NaTaAs2 (R-3m) | HSE06 | calculated bandgap energy 0.00 eV
NbAlN2 (P3m1) | PBEsol | calculated bandgap energy 0.00 eV
LaOCl (P4/nmm), at 1.5 GPa | HSE06@PBE | calculated bandgap energy 6.08 eV
CaWO4 (I41/a) | GLLB-SC | calculated bandgap energy 6.33 eV